DFT results

Calculations on Mo2Si3C5 [R3m, rhombohedral] (-1% uniaxial deformation along [0001]) with PBEsol yield a lowest q = 0 optical phonon frequency ν_opt (minus sign if imaginary) of 70.05 cm⁻¹.

With rVV10, we obtain for GePbC3 [R-3m] a formation energy per atom of 1.19 eV/atom.